Simulation summary

Within DFT-PBEsol, Ga2Al6P6BiSb [Cm, #8] (at a pressure of 0.5 GPa) is found to have a computed energy gap of 0.00 eV. Within r2SCAN+rVV10, PdSBr [C2/m, #12] (-1.5% (001) biaxial strain) is found to have a computed energy gap of 0.75 eV. Within DFT-PBEsol, PdSn6 [P4/mmm, #123] is found to have a computed energy gap of 0.00 eV. Within DFT-PBEsol, Sn2Ta2O7 [C2/m, #12] is found to have a computed energy gap of 1.65 eV.